Computed values

When substitutional cobalt on the zirconium site in baddeleyite (ZrO<sub>2</sub>) (net spin 5 μB at charge +2 and 4 μB at charge +1) is calculated with HSE06 (remark: the same atoms are lower as another defect; the spin is unsure; the host itself traps this carrier about as well), the transition level ε(+2/+1) measured from the VBM is 0.43 eV and the transition level ε(+2/+1) measured down from the CBM is 4.86 eV. When an adatom of Mo on free-standing monolayer MoS2 (2H) under 2% biaxial compression is calculated with HSE06 (remark: the same atoms are lower as another defect; such values missed their lab check), the transition level ε(+1/0) measured from the VBM is 1.47 eV, the transition level ε(+1/0) measured down from the CBM is 1.03 eV and the ε(+1/0) − E<sub>vac</sub> is -4.81 eV. When a substitutional osmium atom in C (Fd-3m) (net spin 0 μB at charge 0 and 1 μB at charge -1) is calculated with HISS (remark: this method missed its lab check), the transition level ε(0/−1) measured from the VBM is 5.55 eV and the transition level ε(0/−1) measured down from the CBM is 0.46 eV. We ran DD-RSH-CAM on Mo on Be's site in wurtzite BeO (P63mc) (remark: less sure for a partly filled d or f shell; the carriers may be the host's own; a charge may not be stable; the host's gap may be too wide) and found that its transition level ε(+4/+3) measured from the VBM is 1.32 eV and its transition level ε(+4/+3) measured down from the CBM is 10.35 eV. We ran DD-r2SCAN on substitutional arsenic on the oxygen site in m-HfO<sub>2</sub> (on the O site with 3 Hf neighbours at a mean 2.08 Å, net spin 1 μB at charge 0 and 0 μB at charge -1) (remark: one charge is never the lowest (negative U)) and found that its transition level ε(0/−1) measured from the VBM is 3.94 eV and its transition level ε(0/−1) measured down from the CBM is 2.64 eV. When substitutional niobium on the boron site in h-BN (P6<sub>3</sub>/mmc) is calculated with DD-RSH-CAM (remark: less sure for a partly filled d or f shell), the transition level ε(+2/+1) measured from the VBM is 1.98 eV, the transition level ε(+2/+1) measured down from the CBM is 4.75 eV, the transition level ε(+1/0) measured from the VBM is 3.43 eV, the transition level ε(+1/0) measured down from the CBM is 3.30 eV, the transition level ε(0/−1) measured from the VBM is 5.33 eV and the transition level ε(0/−1) measured down from the CBM is 1.40 eV. We ran HSE06 on substitutional strontium on the silicon site in alpha-Si<sub>3</sub>N<sub>4</sub> (on the 6c site with 4 N neighbours at a mean 1.74 Å) (remark: a charge may not be stable; the host's gap may be too narrow) and found that its transition level ε(0/−1) measured from the VBM is 2.73 eV, its transition level ε(0/−1) measured down from the CBM is 3.41 eV, its transition level ε(−1/−2) measured from the VBM is 2.76 eV and its transition level ε(−1/−2) measured down from the CBM is 3.38 eV. We ran PBEsol on r2SCAN geometries on an interstitial Co in organosilicate glass (SiCOH) with a methyl-to-Si ratio of 1 (mean over cells' lowest sites) (remark: not checked against measurements; the glass is a bond-switching model; this method may prefer other sites) and found that its transition level ε(+1/0) measured from the VBM is 3.17 eV and its transition level ε(0/−1) measured from the VBM is 4.33 eV. We ran r2SCAN+rVV10 on substitutional CO on the Te site in a freestanding 2H-MoTe<sub>2</sub> monolayer (remark: such values missed their lab check) and found that its transition level ε(+1/0) measured from the VBM is -0.16 eV, its transition level ε(+1/0) measured down from the CBM is 1.33 eV, its ε(+1/0) − E<sub>vac</sub> is -5.23 eV, its transition level ε(0/−1) measured from the VBM is 0.90 eV, its transition level ε(0/−1) measured down from the CBM is 0.27 eV and its ε(0/-1) − E<sub>vac</sub> is -4.18 eV. We ran r²SCAN on substitutional fluorine on the oxygen site adjacent to substitutional fluorine on the oxygen site in alpha-Al<sub>2</sub>O<sub>3</sub> (in its lowest form at each charge) (remark: the pair may not be bound; its two charges lie on unlike sites or axes; not checked against measurements) and found that its transition level ε(+2/0) measured from the VBM is 5.88 eV, its pressure coefficient of the (+2/0) transition level relative to the valence band maximum is 19 meV/GPa and its shift per unit pressure of the (+2/0) trap depth measured from the conduction band edge, E<sub>C</sub> − E<sub>T</sub> is 30 meV/GPa. We ran HSE06 on substitutional cobalt on the indium site in c-In<sub>2</sub>O<sub>3</sub> (in its lowest form at each charge) (remark: not checked against measurements) and found that its transition level ε(+1/0) measured from the VBM is 0.90 eV, its pressure coefficient of the (+1/0) transition level relative to the valence band maximum is 26 meV/GPa and its shift per unit pressure of the (+1/0) trap depth measured from the conduction band edge, E<sub>C</sub> − E<sub>T</sub> is 11 meV/GPa. We ran G₀W₀@r2SCAN + r2SCAN relaxation energies on substitutional arsenic on the aluminum site in Al<sub>7</sub>InN<sub>8</sub> (Cm) (an ordered alloy, on the 2a site with 4 N neighbours at a mean 1.91 Å) (remark: a charge may not be stable; the host's gap may be too narrow; not converged with the cell's size; not checked against measurements) and found that its transition level ε(0/−1) measured from the VBM is 4.51 eV and its transition level ε(−1/−2) measured from the VBM is 4.55 eV. We ran DD-r2SCAN on Au on Si's site in alpha-quartz SiO2 (P3221) (net spin 0 μB at charge -1 and 1 μB at charge -2) and found that its transition level ε(−1/−2) measured from the VBM is 7.66 eV and its transition level ε(−1/−2) measured down from the CBM is 2.92 eV. We ran DD-RSH-CAM on interstitial molybdenum in c-BP (remark: a lower state may be missing; less sure for a partly filled d or f shell; this method missed its lab check) and found that its transition level ε(+1/0) measured from the VBM is 0.71 eV and its transition level ε(+1/0) measured down from the CBM is 1.24 eV. We ran r2SCAN with HSE06 band edges on substitutional fluorine on the nitrogen site in hexagonal GaN (remark: the host's gap may be too narrow) and found that its transition level ε(+2/0) measured from the VBM is 2.66 eV and its transition level ε(+2/0) measured down from the CBM is 0.56 eV. We ran HSE06 on substitutional carbon on the nitrogen site in sinoite (Si<sub>2</sub>N<sub>2</sub>O) (in its lowest form at each charge) (remark: not checked against measurements) and found that its transition level ε(0/−1) measured from the VBM is 2.66 eV, its pressure coefficient of the (0/-1) transition level relative to the valence band maximum is 11 meV/GPa and its shift per unit pressure of the (0/-1) trap depth measured from the conduction band edge, E<sub>C</sub> − E<sub>T</sub> is 47 meV/GPa.